Simulation summary

The reaction [C4H9S]* + HfCl4 → Cl* + [C4H9S]HfCl3 at a full inhibitor layer of butanethiol (bound by BuSH → C4H9S* + ½ H2; 5.9 per nm²) on clean Mo(110) (supercell area 1.54 nm², p_gas = 10 Pa) was studied in transition-state theory on optB88-vdW//r2SCAN+rVV10 (remark: not checked against measurements; from a constrained structure, not a true saddle; the top may be a constrained point on the way into the layer; with estimated vibrations), where its Arrhenius activation energy at 250 °C, relative to the adsorbed state equals 3.28 eV, its log10 k_fwd (k_fwd in s⁻¹, adsorbed reactant) at 250 °C equals -19.6 and its log10 of the reactive uptake coefficient at 250 °C equals -32.9.

Within PBEsol at r2SCAN's lattice, an aluminum atom occupying a zirconium lattice site neighboring a hydrogen interstitial in baddeleyite (zirconium(IV) oxide) (charge -2, C1 symmetry, local vibrational mode: the highest of 3) is found to have a harmonic mode frequency ω (72-site supercell, Brillouin zone sampled at one point) of 1426 cm^-1.

Within ωB97X-D3(BJ), gaseous TMDSO (name: 1,1,3,3-tetramethyldisiloxane) is found to have a least positive Hirshfeld partial charge among the CH₃ groups of -0.08 e, a most positive Hirshfeld charge on a single CH₃ group of -0.07 e, a least positive Hirshfeld partial charge among the SiH groups of 0.33 e, a most positive Hirshfeld charge on a single SiH group of 0.34 e and a stockholder (Hirshfeld) charge on O of -0.36 e.

a single gas-phase pair of neutral Ca and Ba atoms (different orbitals for different spins, lowest state found) was studied in scalar-relativistic r2SCAN, where its twice the total spin projection (2S_z) at 0.25 Å equals 2, its twice the total spin projection (2S_z) at 0.4 Å equals 2, its twice the total spin projection (2S_z) at 0.7 Å equals 2, its twice the total spin projection (2S_z) at 0.8 Å equals 2, its twice the total spin projection (2S_z) at 0.9 Å equals 2 and its twice the total spin projection (2S_z) at 1 Å equals 4.

The etch step *NbCl3 + *Cl → NbCl4(g) (the Nb is an adatom, and takes Cl from the terrace) on Nb(110) with 0.8 Cl per nm² on its terrace (1.23 nm² cell) was studied in rev-vdW-DF2//r2SCAN+rVV10 (remark: not checked against measurements; the open-shell product is less sure), where its ΔE_rxn including desorption of the products equals 5.71 eV, its reaction energy of the product desorption step equals 5.38 eV and its desorption energy of the gaseous product from its lowest adsorbed form found equals 5.55 eV.

Within r2SCAN+rVV10//rev-vdW-DF2, CH₃C(CH₂)CCH adsorbed on CsCl-type RuSi(110) with Ru/Si termination (remark: the same calculation in rev-vdW-DF2 missed its lab check) is found to have a chemisorption or physisorption energy (negative if bound) of -2.71 eV and a reaction energy of formation from gaseous CH₄ and gaseous H₂ of 5.48 eV.

bond scission in a free GaCl(NH₃) molecule to form GaCl and NH₃ was studied in B2GP-PLYP-D3(BJ)//ωB97X-D3(BJ) (remark: not checked against measurements), where its 0 K bond dissociation energy equals 0.39 eV.

Within rev-vdW-DF2//r2SCAN+rVV10, C₂H₄ adsorbed on AlN(0001) with NH₂ on 3/4 of the top Al atoms and NH₃ on the remaining 1/4 (molecularly adsorbed at 1.00 per nm²) (remark: not checked against measurements; the slab has an unscreened polarization field) is found to have an E_slab+ads − E_slab − E_ads,free of -0.20 eV.

Within a collision-limit estimate on ωB97M(2)//PBE0-D3(BJ), the gas-phase reaction [Sn(NEtMe)2]2 → 2 Sn(NEtMe)2 (remark: not checked against measurements) is found to have an upper-limit estimate of log10(k_∞ / s⁻¹) at T = 200 °C of 5.7, an upper-limit estimate of log10(k_∞ / s⁻¹) at T = 300 °C of 8.2 and an upper-limit estimate of log10(k_∞ / s⁻¹) at T = 400 °C of 9.9.

Within harmonic transition-state theory on RPBE//rev-vdW-DF2, the reaction CoH(tmeda)Cl* → Co(tmeda)Cl* + H* on Al/Co-terminated CoAl(110) (tmeda: tetramethylethylenediamine) (remark: the program warned about an electronic state) is found to have a log10 of the forward rate constant in s⁻¹ at 200 °C of 9.7, a log10 of the forward rate constant in s⁻¹ at 300 °C of 10.3 and a log10 of the forward rate constant in s⁻¹ at 400 °C of 10.7.

A Zn atom (bonded to 3 O; to 4 O without the defect; 3.29 Å from the defect) at interstitial H (charge -1; as H on metal; nearest metals In at 1.9 Å, In at 2.1 Å, Ga at 3.1 Å, Zn at 3.3 Å and Zn at 3.5 Å) in a-InGaZnO₄ at a low density of 5.24 g/cm³ was studied in r2SCAN (remark: such values missed their lab check; a learned potential made the glass; usually not the lowest form at this charge), where its zinc-67 quadrupolar coupling C_Q equals 46.4 MHz and its electric-field-gradient (EFG) asymmetry η equals 0.64.

Within RPBE, three-coordinated Si defect (2 × N, 1 × O neighbors) near the interface of Si(001) with Si₄O₅N₂ (4.1 Å into the amorphous Si4O5N2 from interface 1, total charge 0, reaction: Si-H + HF → Si-F + H2) (remark: one path at one site in one model; an end point may not be fully relaxed; more than one step, with one saddle converged; the products have a lower arrangement; not checked against measurements) is found to have a reverse barrier of 1.67 eV.

Within transition-state theory on r2SCAN+rVV10, the reaction C4H7O2* + H* → C3H8 + CO2* at a full inhibitor layer of butanoic acid (bound by nPrCOOH + OH* → C4H7O2* + H2O; 3.4 per nm²) on amorphous SiO2 with 4.1 OH per nm² (1.45 nm² cell) (remark: this method missed its lab check on layers' densities and losses; a higher saddle may lie on the way; one patch of a glass that a learned potential made; the slab has a lower form; with estimated vibrations) is found to have an Arrhenius E_a,fwd at 250 °C of 3.53 eV, a log10 of the forward pre-exponential factor (in s⁻¹) at 250 °C of 13.5, a common logarithm of the forward-reaction rate coefficient in s⁻¹ at 250 °C of -20.5 and a common logarithm of the rate coefficient for the reverse process (per second) at 250 °C of 6.2.

Within LDA, a 3-layer stack of H-MoTe2 in AbA BcB AbA stacking (stacking order: bottom → top, anions: uppercase, doping: symmetric dual gate, carrier temperature: 300 K, geometry: fixed) (remark: not checked against measurements) is found to have a fractional carrier population of layer 1 from the bottom at a p-type doping of 0.3×10¹³ cm⁻² of 0.22, a fractional carrier population of layer 2 from the bottom at a p-type doping of 0.3×10¹³ cm⁻² of 0.56, a fractional carrier population of layer 3 from the bottom at a p-type doping of 0.3×10¹³ cm⁻² of 0.22, a layer-resolved carrier fraction (layer 1 from the bottom, n_e = 0.3×10¹³ cm⁻²) of 0.31, a layer-resolved carrier fraction (layer 2 from the bottom, n_e = 0.3×10¹³ cm⁻²) of 0.39 and a layer-resolved carrier fraction (layer 3 from the bottom, n_e = 0.3×10¹³ cm⁻²) of 0.31.

The band of the symmetric N-H stretch of weakly hydrogen-bonded NH2 bonded to Si (4 modes per cell) at the reacting site before the step N-H* + Hf(MeCp)2Me(OMe) → N-Hf(MeCp)2(OMe)* + CH4 on β-Si3N4(0001) with 6.0 NH2 and 6.0 NH per nm² (1.5 nm² cell) was studied in r2SCAN+rVV10 (remark: not checked against measurements), where its I_IR per cell (E ⊥ surface) equals 0.0 km/mol.

a single gas-phase pair of neutral Ca and Ta atoms (different orbitals for different spins, lowest state found) was studied in scalar-relativistic ωB97M-V (remark: unlike r2SCAN's), where its twice the total spin projection (2S_z) at 1.8 Å equals 1.

Within harmonic transition-state theory on RPBE//rev-vdW-DF2, Ti(C₂H₄)F₃* → TiF₃* + C₂H₄* on Al-terminated Al₃Ti(110) is found to have a log10 of the forward rate constant in s⁻¹ at 200 °C of 4.8, a log10 of the forward rate constant in s⁻¹ at 300 °C of 6.3, a log10 of the forward rate constant in s⁻¹ at 400 °C of 7.3 and a log10 k_b (s⁻¹ per site, unit coverages) at 300 °C of 11.9.

Within one-shot HSE06 on r2SCAN+rVV10 orbitals and geometries, an unsupported (10-10) nanosheet of 2 cation layers taken from the wurtzite polymorph of GaN (P6_3mc) (without adsorbed species) (remark: not checked against measurements; the film left that phase as it relaxed, and what it became depends on the search; the k-mesh can miss a band edge) is found to have an ionisation potential averaged over the two faces of 6.54 eV, an E_ea averaged over the two sides of 3.14 eV and a theoretical band-gap energy (counting any surface states) of 3.4 eV.

Within r2SCAN-D4/SMD//B3LYP-D4 with 12 explicit outer waters, [Ga(H₂O)₆]^3+ + H₂P₂O₇^2- = [Ga(H₂P₂O₇)(H₂O)₄]^+ + 2 H₂O (aqueous) (ligand, in any protonation state: pyrophosphate) (remark: the same calculation in ωB97M-V/SMD missed its lab check; the method's mean absolute error on like measurements is 1.9 log units) is found to have a log10 K_assoc at T = 25 °C of 5.0.

Within ωB97X-D3(BJ), gaseous InEt2(hmds)⁻ (doublet, anion of: (bis(trimethylsilyl)amido)diethylindium (INCA-1)) is found to have an In–C distance (center to ligand) of 2.221 Å, an In–N interatomic distance of 2.212 Å, a bond angle ∠(C–In–C) of 118 ° and a C–In–N interatomic angle of 104 °.

Within LAK on r2SCAN geometries, an O atom (bonded to 1 In and 2 Ga; 3.74 Å from the defect) at interstitial H (charge +1; as a hydroxyl; nearest metals Ga at 2.5 Å, Ga at 2.5 Å, Ga at 2.7 Å, Ga at 2.8 Å and Ga at 3.1 Å) in a-InGaO (In:Ga = 1:5) (remark: such values missed their lab check; a learned potential made the glass) is found to have a ¹⁷O quadrupolar coupling constant C_Q of -4.41 MHz.

Within ωB97M-V/C-PCM//B3LYP-D4 with no outer waters, the aqueous equilibrium [MnF5]²⁻ + F⁻ ⇌ [MnF6]³⁻ (remark: the same calculation in ωB97M-V/SMD missed its lab check) is found to have a log10 K_assoc at T = 25 °C of -0.5.

an m-HfO₂ (010) slab in vacuum (P21/c, 6 cation layers) (each surface carrying 1 added H₂O per 26 Å²) was studied in HSE06 on r2SCAN+rVV10 geometries (remark: not checked against measurements; sensitive to the arrangement of H; the k-mesh can miss a band edge), where its electron affinity E_ea of the termination with the higher vacuum energy, using the bulk conduction band edge equals 2.19 eV and its electron affinity χ of the lower-E_vac face, referenced to the bulk conduction band minimum equals 1.89 eV.

Within r2SCAN, interstitial H (charge -1) in a-InGaO (In:Ga = 3:1) (remark: not checked against measurements; a learned potential made the glass; without the cell's charged background, about 0.2 eV higher per unit of positive charge; with the core hole its sign may differ; some sites aren't minima in HSE06; some sites include a lasting rearrangement of the glass; most sites probably have a lower form) is found to have a ΔBE(O 1s) (initial state, with defect minus without for the same atoms, mean over O at r ≤ 4 Å from the defect, 16-site average) of -0.11 eV, an O 1s core-level shift ΔE_B in the initial-state approximation, averaged over all O within 4 Å of the defect and referenced to those atoms without the defect (lowest value among 16 sites) of -0.23 eV and an O 1s core-level shift ΔE_B in the initial-state approximation, averaged over all O within 4 Å of the defect and referenced to those atoms without the defect (highest value among 16 sites) of 0.07 eV.